DFT results

PET-OMat-S (machine-learned potential) predicts that a (110)-oriented BaSr₃Zn₂ surface [No. 12] (4.3 Å thick layer) has a surface energy of 0.40 J/m².
r²SCAN predicts that a neutral As vacancy defect (Vac_As) (site 1 of 2) in Ga₄As₃Sb [No. 121] (32 atoms per supercell) has a mean outward shift of the defect site's first shell of neighbours of -0.210 Å and a largest shift of a host atom of 0.327 Å.
MS-B86bl gives a Pb substitutional on In (Pb_In) (next to 1 P and 3 Sb) in In₃Ga₃PSb₅ [No. 8] (1 in every 9 substituted) (remark: doubtful: it includes the strain energy of another functional's geometry) a substitution energy of 0.85 eV.
mTASK predicts that a Sb substitutional on Cd (Sb_Cd) (site 2 of 2) in MgCd₂Hg₂Te₅ [No. 8] (1 in every 6 substituted) (remark: doubtful: the moment doesn't fit the electron count, so bands are partly filled on this k-mesh) has a net spin moment of the cell of 0.778 μB and a largest spin moment on one atom of 0.258 μB.
PET-OMat-S (machine-learned potential) gives Mn₃ReO₆ [No. 14] (remark: not the ground state; without LO-TO splitting) a highest zone-center phonon frequency of 715 cm⁻¹.
HSE06 gives a (110)-oriented Mg₂Sc₂Co surface [No. 139] (8.8 Å thick layer) a theoretical band gap of 0.00 eV.
PBEsol predicts that a Ti substitutional on Zr (Ti_Zr) in Sr₂ZrAlO₆ [No. 225] (1 in every 4 substituted) (remark: doubtful) has a substitution energy of 0.40 eV.
PBEsol predicts that a (010)-oriented AgCdGaTe₃ surface [No. 8] (4.4 Å thick layer) has a surface energy of 0.23 J/m².
r2SCAN+rVV10 gives a 2D slab of AsP₅ [No. 8] (1-layer slab) (remark: doubtful: it includes the strain energy of another functional's geometry) a formation energy of 0.13 eV per atom.
r2SCAN+SOC gives a neutral Nb-on-W antisite in Nb2WMo [P4/mmm] (32-atom cell, from the pure elements) a formation energy of 0.02 eV.
r²SCAN gives a (100)-oriented Ru₄Ir₅ surface [No. 139] (8.1 Å thick layer) a surface energy of 3.24 J/m².
HSE06 gives a Se substitutional on W (Se_W) in WAlO₄ [No. 12] (1 in every 6 substituted) a substitution energy of 5.78 eV.
PBEsol predicts that Pt₁₀InGa₅ [No. 10] has a volume of 15.1 Å³ per atom.
PBEsol+D3 predicts that a Cl substitutional on Se (Cl_Se) (site 2 of 5) in Ga₄Al₄Te₃Se₅ [No. 156] (1 in every 20 substituted) (remark: doubtful: the moment doesn't fit the electron count, so bands are partly filled on this k-mesh) has a net spin moment of the cell of 0.778 μB and a largest spin moment on one atom of 0.138 μB.
r2SCAN+D3(BJ) predicts that a Cl substitutional on Se (Cl_Se) (site 4 of 7) in Hf₄Se₇Te [No. 156] (1 in every 21 substituted) has a density of states within about 0.4 eV of the Fermi level of 0.238 states/eV per atom.
SOGGA gives a neutral Ba vacancy defect (Vac_Ba) (site 1 of 2) in Ba₃ScTi₂O₉ [No. 164] (30 atoms per supercell) (remark: doubtful: a missing or small moment may come from starting with too little spin, or none) a density of states within about 0.4 eV of the Fermi level of 0.679 states/eV per atom, a net spin moment of the cell of 0.000 μB and a largest spin moment on one atom of 0.000 μB.